First-principles data

Task: estimate the r2SCAN+rVV10 result for the band of the Si-Cl stretch of Cl bonded to Si (one mode per cell) at the reacting site after the step N-H* + SiMe3Cl → N-SiMe2Cl* + CH4 on β-Si3N4(0001) with 6.0 NH2/nm² and 6.0 NH/nm² (1.5 nm² cell) (remark: the product may have lower forms).
Answer: average length of the bonds undergoing the stretching vibration 2.104 Å and interatomic force constant along the bond axis, from the Cartesian Hessian 10.1 eV/Å²

Q: What does optB88-vdW//rev-vdW-DF2 give for the elementary step CHC(C)N* → CHCC* + N* at the Co/Si-terminated (110) surface of CoSi2 (remark: the same calculation in rev-vdW-DF2 missed its lab check)?
A: The reaction barrier measured from the adsorbed reactant is 1.29 eV.